{"compound": "hexagonal CsVCl3", "space_group": "#194", "method": "rSCAN", "magnetic moment [μB per atom]": 0.60}
{"compound": "orthorhombic ZnPt4Ni2Pd2", "space_group": "#44", "method": "PBEsol", "magnetic moment [μB per atom]": 0.14}
{"compound": "tetragonal Hf4CrCN4", "space_group": "#107", "method": "LAK", "magnetic moment [μB per atom]": 0.31}
{"compound": "hexagonal Ni6ZnGe", "space_group": "#187", "system": "lattice parameters set to Ni6ZnSn values", "method": "r2SCAN", "magnetic moment [μB per atom]": 0.24}
{"compound": "MnFe2SiGe", "space_group": "Pmm2", "method": "HSE06", "magnetic moment [μB per atom]": 1.75}
{"compound": "MoFe3", "space_group": "P63/mmc", "method": "vdW-DF-cx", "magnetic moment [μB per atom]": 0.23}
{"compound": "orthorhombic CrSbO4", "space_group": "#65", "method": "HSE12s", "magnetic moment [μB per atom]": 0.50}
{"compound": "monoclinic Li2LuMnSe4", "space_group": "#10", "method": "r2SCAN", "magnetic moment [μB per atom]": 0.50}